First-principles data

Q: What does RPBE//rev-vdW-DF2 give for *MoCl<sub>4</sub> → *MoCl<sub>3</sub> + *Cl on C<sub>2</sub>H<sub>5</sub>*-precovered Mo(110), 3.6 C<sub>2</sub>H<sub>5</sub>* nm⁻² (1.12 nm² cell) (remark: further bonds break past the saddle)?
A: The energy of the transition state relative to the gas-phase reactant is -1.81 eV and the energy of the transition state less that on the clean surface, both relative to the gas is 1.63 eV.

Q: What does r²SCAN+rVV10//rev-vdW-DF2 give for the dissociation of Si<sub>3</sub>H<sub>8</sub>* into SiH<sub>3</sub>SiH<sub>2</sub>SiH<sub>2</sub>* and H* on the Si-terminated (112) surface of tetragonal MoSi<sub>2</sub> precovered with 16.9 Si/nm² (1.24 nm² cell) (remark: the same calculation in rev-vdW-DF2 missed its lab check on clean surfaces' barriers; the layer has a lower arrangement that the search missed; the surface itself rearranges; counts from the reactant's rearranged layer)?
A: The energy of the transition state relative to the gas-phase reactant is -0.09 eV and the energy of the transition state less that on the clean surface, both relative to the gas is 0.11 eV.

Task: estimate the r²SCAN+rVV10//rev-vdW-DF2 result for the reaction RuCp2* → Ru(cyclo[CCHCHCHCH])(Cp)* + H* on Ru(0001) precovered with 5.0 O per nm² (1.59 nm² cell) (remark: the same calculation in rev-vdW-DF2 missed its lab check on clean surfaces' barriers; any barrier to entering the layer is left out).
Answer: energy of the transition state relative to the gas-phase reactant -1.00 eV

Q: What does RPBE//rev-vdW-DF2 give for the reaction cyclo[CH2CH2CH2CHCH]* → cyclo[CH2CH2CHCHCH]* + H* on Ru/Si-terminated CsCl-type RuSi(110)?
A: The energy of the transition state relative to the gas-phase reactant is 1.23 eV.

Task: estimate the RPBE//rev-vdW-DF2 result for the reaction Rh(cod)(Cp)* → Rh(cyclo[CCHCHCHCH])(cod)* + H* on Rh(111) precovered with 5.1 H per nm² (1.57 nm² cell, cod: 1,5-cyclooctadiene) (remark: the barrier may be too high, as the path starts above the reactants' lowest state; any barrier to entering the layer is left out).
Answer: energy of the transition state relative to the gas-phase reactant 0.90 eV

Task: estimate the RPBE//rev-vdW-DF2 result for the reaction AlHCl2* → AlCl2* + H* on Al/Ir-terminated IrAl(110).
Answer: energy of the transition state relative to the gas-phase reactant -2.13 eV

Task: estimate the rev-vdW-DF2 result for the bond-breaking step that turns adsorbed AlHI<sub>2</sub> into adsorbed AlI<sub>2</sub> plus hydrogen adatom on Al/Co-terminated CoAl(110) (remark: this method missed its lab check; only an estimate, as no saddle converged).
Answer: energy of the transition state relative to the gas-phase reactant -3.08 eV

Task: estimate the optB88-vdW//rev-vdW-DF2 result for the reaction POF<sub>3</sub>* → PF<sub>3</sub>* + O* on Ir(111) precovered with 2.9 PF<sub>3</sub> per nm² (1.03 nm² cell) (remark: the same calculation in rev-vdW-DF2 missed its lab check on clean surfaces' barriers; any barrier to entering the layer is left out).
Answer: energy of the transition state relative to the gas-phase reactant -0.54 eV

Task: estimate the optB88-vdW//rev-vdW-DF2 result for SiBr<sub>3</sub>Cl* → SiBr<sub>3</sub>* + Cl* on the Si/Ti-terminated C54-TiSi<sub>2</sub>(131) surface (lattice parameters a < b < c) (remark: the same calculation in rev-vdW-DF2 missed its lab check; it probably has a faster way to split; only an estimate, as no saddle converged; a reactant or product has no intact minimum).
Answer: energy of the transition state relative to the gas-phase reactant -1.27 eV

Task: estimate the rev-vdW-DF2 result for SiI<sub>3</sub>OC(CH<sub>3</sub>)(CHC(CH<sub>3</sub>)(O))* → SiI<sub>2</sub>OC(CH<sub>3</sub>)(CHC(CH<sub>3</sub>)(O))* + I* on Co/Si-terminated CoSi(100) (remark: this method missed its lab check).
Answer: energy of the transition state relative to the gas-phase reactant -2.52 eV

Task: estimate the optB88-vdW//rev-vdW-DF2 result for the reaction Al(CH3)3* → Al(CH3)2* + CH3* on Al-terminated θ-CuAl2(001) precovered with 8.2 Cl per nm² (1.46 nm² cell) (remark: the same calculation in rev-vdW-DF2 missed its lab check on clean surfaces' barriers; the surface itself rearranges; the layer rearranges into a higher form than its reference, and a lower one may exist; any barrier to entering the layer is left out).
Answer: energy of the transition state relative to the gas-phase reactant -0.17 eV